Task: estimate the DFT-r2SCAN result for an In atom (bonded to 5 O; 3.93 Å from the defect) at interstitial H (charge +1; as a hydroxyl; nearest metals Ga at 2.5 Å, In at 2.6 Å, In at 2.8 Å, Zn at 2.8 Å and Ga at 2.8 Å) in a-InGaZnO4 (remark: not checked against measurements; a learned potential made the glass; without the cell's charged background, about 0.2 eV higher per unit of positive charge; with the core hole its sign may differ).
Answer: initial-state contribution to the In 1s binding energy shift from the average over In atoms in the defect-free film 0.14 eV and initial-state chemical shift of the In 1s XPS binding energy from the same atom's defect-free value 0.06 eV